r2SCAN+rVV10 predicts that rhombohedral Cl2FK [R3m, No. 160] has a ρ_calc of 1.96 g/cm^3 and a cohesive energy (E_coh) of 2.65 eV per atom.

PBEsol predicts that tetragonal LaPdSb2 [P4/nmm, No. 129] has a ρ_calc of 8.18 g/cm^3 and a total density of states (TDOS) at E_F of 0.76 per eV per atom.

r²SCAN predicts that trigonal CsRb2 [P-3m1, No. 164] has a ρ_calc of 1.63 g/cm^3 and a cohesive energy (E_coh) of 0.73 eV per atom.

r2SCAN+D4 gives orthorhombic BrIN2Ti2 [Pmm2, No. 25] a ρ_calc of 4.64 g/cm^3 and a decomposition energy ΔE_d (compound minus competing phases) of 6 meV per atom.

r²SCAN gives orthorhombic CuKTe3Ti [C222_1, No. 20] a ρ_calc of 4.46 g/cm^3, a decomposition energy ΔE_d (compound minus competing phases) of 49 meV per atom and a cohesive energy (E_coh) of 3.49 eV per atom.

r²SCAN gives hexagonal CdMgSr [P-62m, No. 189] a ρ_calc of 4.08 g/cm^3, a cohesive energy (E_coh) of 1.76 eV per atom and a total density of states (TDOS) at E_F of 0.744 per eV per atom.

r2SCAN+D4 gives H5IO3 [Pna21] a ρ_calc of 2.32 g/cm^3 and a decomposition energy ΔE_d (compound minus competing phases) of 44 meV per atom.

r2SCAN+rVV10 predicts that Ra3B2Se6 [R-3c] has a ρ_calc of 5.62 g/cm^3, a decomposition energy ΔE_d (compound minus competing phases) of 42 meV per atom and a cohesive energy (E_coh) of 4.43 eV per atom.

r²SCAN predicts that orthorhombic AgCd [Pnma, No. 62] has a ρ_calc of 9.76 g/cm^3, a decomposition energy ΔE_d (compound minus competing phases) of 5 meV per atom, a cohesive energy (E_coh) of 2.03 eV per atom and a total density of states (TDOS) at E_F of 0.29 per eV per atom.

r²SCAN gives hexagonal CsNaSe [P6_3/mmc, No. 194] a ρ_calc of 3.63 g/cm^3 and a cohesive energy (E_coh) of 2.68 eV per atom.

r²SCAN predicts that rhombohedral CsH3Hf2O6 [R3, No. 146] has a ρ_calc of 5.67 g/cm^3, a decomposition energy ΔE_d (compound minus competing phases) of 72 meV per atom and a cohesive energy (E_coh) of 5.60 eV per atom.

r²SCAN predicts that orthorhombic AlGa2Sb3 [Imm2, No. 44] has a ρ_calc of 5.07 g/cm^3, a decomposition energy ΔE_d (compound minus competing phases) of 3 meV per atom and a cohesive energy (E_coh) of 3.06 eV per atom.